Calculated properties

Within mTASK, Mg$_4$SiGeO$_8$ (F-43m, #216) is found to have a CBM effective mass of 0.41 mₑ. SnZnSe$_2$ (P6$_3$mc, #186) was studied in r2SCAN+D3(BJ), where its CBM effective mass equals 0.40 mₑ. Al$_5$GaP$_5$As (P1, #1) was studied in DFT (r2SCAN), where its CBM effective mass equals 0.32 mₑ. Within HSE06+D3(BJ), AcFBrI (R3m, #160) is found to have a CBM effective mass of 0.65 mₑ. Ag$_2$SnS$_2$Se (Cmc2$_1$, #36) was studied in DFT (r2SCAN), where its CBM effective mass equals 0.09 mₑ. A nanosheet of Mo$_4$S$_5$Se$_2$Te (Pm, #6) (2 layers) was studied in r2SCAN+D3(BJ), where its CBM effective mass equals 0.52 mₑ. Within HISS, SnO (Pca2$_1$, #29) is found to have a CBM effective mass of 0.46 mₑ. Ta$_2$O$_5$ (C2/m, #12) was studied in DFT (r2SCAN) (remark: doubtful: it relaxed to a cell whose proportions differ from the given one's by over 8%), where its CBM effective mass equals 0.76 mₑ. Within DFT (PBEsol), PbGa$_2$O$_4$ (Fd-3m, #227) is found to have a CBM effective mass of 3.09 mₑ. Within r2SCAN+D3(BJ), HgGaTeI (P3m1, #156) (remark: doubtful) is found to have a CBM effective mass of 0.14 mₑ. Within r2SCAN+rVV10, a nanosheet of SnSe (P2$_1$/m, #11) (2 layers) (remark: doubtful: the cells may differ in a second way, such as a distortion that only some of them made, so their differences needn't come from the stated change) is found to have a CBM effective mass of 0.18 mₑ. Within HISS+SOC, a nanosheet of MoSSe (Pnnm, #58) (2 layers) is found to have a CBM effective mass of 0.38 mₑ. Within r2SCAN+rVV10, Hf2Ni2AlSb (I-42d) (remark: doubtful) is found to have a CBM effective mass of 0.56 mₑ. Within TM, a sheet of WMoS3Se (P2/m) (1 layer) is found to have a CBM effective mass of 0.43 mₑ. Within HISS, IrPTe (Pca21) is found to have a CBM effective mass of 0.55 mₑ. Within DFT (r2SCAN), VPO$_5$ (P4/nmm, #129) is found to have a CBM effective mass of 2.20 mₑ. Within DFT (PBEsol), B1 Cl2 Cs1 O3 Zn2 (R32) is found to have a CBM effective mass of 0.48 mₑ. Within TM, K$_3$Ag$_3$As$_2$ (R-3m, #166) is found to have a CBM effective mass of 0.23 mₑ. CdCo$_2$F$_6$ (P-31m, #162) was studied in HSEsol, where its CBM effective mass equals 0.49 mₑ. Within DFT (PBEsol), BaSeAs2O8 (C2/m) is found to have a CBM effective mass of 0.66 mₑ. RbMgSbBr$_6$ (P312, #149) was studied in DFT (PBEsol) (remark: doubtful), where its CBM effective mass equals 0.93 mₑ. Within hybrid DFT (HSE06), AgCuAl$_2$Se$_4$ (Amm2, #38) is found to have a CBM effective mass of 0.17 mₑ. Within vdW-DF, Ta$_3$VO$_{10}$ (P1, #1) (remark: doubtful) is found to have a CBM effective mass of 4.49 mₑ. FrLiPo (P4/nmm, #129) was studied in DFT (PBEsol), where its CBM effective mass equals 0.13 mₑ.